Sc₂InGaN₄ (space group R3m, rhombohedral) by vdW-DF3-opt1 → calculated direct band gap 1.383 eV